First-principles data

When the neutral Se vacancy (next to 3 Ca, 1 Mn and 2 Sn) in Ca2MnSnSe4 (P2/m) (32 atoms per supercell) is calculated with r2SCANh, the theoretical largest gap near EF is 1.099 eV, the theoretical energy gap between occupied and unoccupied states is 1.099 eV, the net spin magnetization integrated over the cell is 20 μ_B and the maximum atom-resolved spin moment is 4.684 μ_B.

When Ag6ZnGa5 (C2/m) is calculated with PBEsol, the cell volume per atom is 16.4 Å³ per atom.

When Ag substituting for Mo in Mo (Im-3m) (1 in 32) is calculated with PET-MAD-S 1.6 (machine-learned potential), the substitutional energy is 1.96 eV.

When a Ga dopant on an In site in Ti5In2N3 (R-3m) (site fraction 1/8) is calculated with LDA, the electronic DOS in a window of about ±0.4 eV centered on the Fermi energy is 0.521 states/eV per atom.

We ran PBEsol on a (001)-oriented RhPt2Pd8 surface (C2/m) (d_slab = 11.8 Å) and found that its surface energy is 2.23 J m⁻².

We ran r2SCAN on a B dopant on a N site in ZrMo2N3 (P6_3/mcm) (16.7% B doping) and found that its lattice parameter along the a axis is 5.130 angstrom, its c-axis lattice parameter is 5.790 angstrom, its average distance from the dopant site to its 6 nearest neighbors is 2.247 angstrom and its volumetric strain based on volume per atom is 2.866 %.

When a neutral Al-on-Ga antisite defect in InGa2Al5N8 (C222) (32 atoms per supercell) is calculated with PBEsol, the lowest photon energy hν with α ≥ 10 μm⁻¹ is 3.852 eV, the reflectance at 589 nm is 17.43 %, the index of refraction at 589 nm is 2.433, the optical extinction coefficient at a wavelength of 589 nm is 0.000, the index of refraction at 193 nm is 2.801 and the optical extinction coefficient at a wavelength of 193 nm is 1.372.

When Sc2In3AlN6 (Pmm2) is calculated with r2SCAN, the lattice parameter along the a axis is 3.178 angstrom, the unit-cell edge length b is 4.552 angstrom and the c-axis lattice parameter is 9.576 angstrom.

We ran HISS on a (110)-oriented half-Heusler ZrPdGe surface (d_slab = 8.6 Å) and found that its theoretical minimum direct band gap is 0.505 eV.

When a neutral Co-on-Ru antisite (site 3 of 4) in Ru6CoCuAl8 (P4/mmm) (32-atom cell) is calculated with HSE06, the electronic DOS in a window of about ±0.4 eV centered on the Fermi energy is 0.316 states/eV per atom.

When a Br dopant on a S site (site 4 of 4) in RbIn5S8 (C2/m) (site fraction 1/16) is calculated with LDA, the theoretical largest gap near EF is 1.100 eV and the theoretical energy gap between occupied and unoccupied states is 0.000 eV.

We ran rev-vdW-DF2 on a Ge dopant on a Ga site in TiNbMoGa (P4mm) (site fraction 1/8) (remark: doubtful: it includes the strain energy of another functional's geometry) and found that its substitutional energy is 0.05 eV.

We ran PBEsol on CaAg2GeF8 (Cmmm) and found that its electron effective mass m* is 0.57 m₀.

We ran r2SCAN+D3(BJ) on Hf4TaSe5Te5 (P3m1) and found that its lattice parameter along the a axis is 3.806 angstrom and its c-axis lattice parameter is 32.61 angstrom.

When the (001) surface of Ta2WC3 (I4/mmm) (13.2 Å film) is calculated with MVS (remark: doubtful), the work function Φ is 3.69 eV.

We ran PBEsol on the (110) facet of Mg2V2O7 (magnesium pyrovanadate) (C2/m) (d_slab = 5.0 Å) and found that its surface energy is 0.62 J m⁻².